| crystal | space group | system | theory | result |
|---|---|---|---|---|
| tetragonal CoGa2 | P4/mmm, tetragonal | - | PBEsol | formation energy per atom -0.3 eV per atom |
| Cs2Ge3Te5 | C2/m | - | HSE06 | computed VBM–CBM gap 0.2 eV |
| Ca2Pd3 | Cmce | (110) surface, 7.0 Å film | r2SCAN | avg. NN distance r_NN 2.725 Å; film thickness (nucleus to nucleus) 5.870 Å; shortest interatomic distance 2.602 Å |
| tetragonal CaNiSiGe2 | I4mm, tetragonal | - | PBEsol | C33 149.7 GPa; C44 50.59 GPa; Poisson's ratio ν_H in the Hill approximation 0.303; longitudinal wave speed c_L in a polycrystal 5.348 km s⁻¹; shear sound speed (polycrystalline) 2.841 km s⁻¹; Debye temperature derived from elastic moduli 366.8 K |
| tetragonal Sc2RuBi | P4/mmm, tetragonal | Zr_{Sc}, 1 in every 16 substituted | PBEsol | substitution energy E_sub 0.4 eV |
| NbO-type tungsten mononitride | - | (110) slab, 3.9 Å thick | PET-OMat-S (machine-learned potential) | surface formation energy 3.3 J m⁻² |
| zircon-type gadolinium vanadate | - | Ti_{Gd}, 1 in every 6 substituted | PBEsol | M_tot per cell 36 μ_B; maximum atom-resolved spin moment 6.876 μ_B |
| hexagonal SrCuAs | P-6m2, hexagonal | (11-20) slab, 10.4 Å thick | PET-OMat-S (machine-learned potential) | surface formation energy 0.8 J m⁻² |